Calculated properties

According to B2GP-PLYP-D3(BJ)//ωB97X-D3(BJ), the gas-phase dissociative electron attachment e⁻ + WO2H → W(O)H + O⁻ (remark: not checked against measurements) has a thermodynamic threshold energy at 0 K of 6.20 eV.

At the B2GP-PLYP-D3(BJ)//ωB97X-D3(BJ) level, the gas-phase ion-pair formation e⁻ + InMeF → InF⁻ + CH3⁺ + e⁻ (remark: not checked against measurements) shows a thermodynamic threshold energy at 0 K of 10.02 eV.

At the CCSD(T)//ωB97X-D3(BJ) level, the gas-phase dissociative electron attachment e⁻ + SnF2Br2 → SnFBr2 + F⁻ (remark: not checked against measurements) shows a thermodynamic threshold energy at 0 K of 1.32 eV.

At the ωB97M-V//ωB97X-D3(BJ) level, ion-pair production in the gas phase (e + SbFCl2 → SbCl2⁺ + F⁻ + e) (remark: not checked against measurements) shows a thermodynamic threshold energy at 0 K of 9.59 eV.